First-principles data

HSE06 on r²SCAN geometries predicts that an In atom (bonded to 5 O; to 6 O without the defect; 2.72 Å from the defect) at interstitial H (charge -1; as a hydroxyl; nearest metals Zn at 2.3 Å, Zn at 2.6 Å, Zn at 2.6 Å, In at 2.7 Å and Zn at 2.9 Å) in amorphous InGaZnO4 (cooled at 3 K/ps) (remark: such values missed their lab check, which had only other elements; a learned potential made the glass; metals trap two of the electrons, and in HSE06 such forms are almost never as stable as charge +1; includes a lasting rearrangement of the glass; the sign means little, as η is near 1) has a C_Q(¹¹⁵In) of 159 MHz.